DFT results

baddeleyite (ZrO₂), complex formed by C at the O position and Sr at the Zr position, charge state +2, at the O site coordinated by 3 Zr at 2.05–2.16 Å by r2SCAN meta-GGA -> Q_Zr (Bader, single atom at r = 4.0 Å from the defect centre) 2.59 e, Q_O (Bader, single atom at r = 4.3 Å from the defect centre) -1.34 e, Q_O (Bader, single atom at r = 4.4 Å from the defect centre) -1.33 e, Q_O (Bader, single atom at r = 4.9 Å from the defect centre) -1.28 e, Q_O (Bader, single atom at r = 5.3 Å from the defect centre) -1.34 e, q_Bader(O) averaged over 2 atoms 5.8 Å from the defect center -1.33 e